Computed values

RbMgBO$_{3}$ (P2$_{1}$3, cubic), gap: HSE06, wavelength: 589, thickness: 500 by r2SCAN with independent particles and HSE06's gap, where absorption reaches 1 per μm (remark: by direct transitions alone, 0.75 eV above the indirect gap) -> E(α = 1 μm⁻¹) 6.96 eV
MgZn3TeS3 (P3m1), gap: HSE06, wavelength: 589, thickness: 500 by r2SCAN+rVV10 with independent particles and HSE06's gap, where absorption reaches 1 per μm (remark: 1.60 eV above the gap) -> E(α = 1 μm⁻¹) 3.10 eV